Simulation summary

- Sc3GaAl3N7 (#160), [1-100] axis strained by +2%, remaining dimensions unchanged: r2SCAN hole mass (harmonic mean over directions) 0.625 m_e, energy relative to the unstrained cell 5.498 meV/atom, uniaxial stress, positive in tension 9.197 GPa
- ordered LiBr0.5I0.5 (#123): r2SCAN0 volume 24 Å³ per atom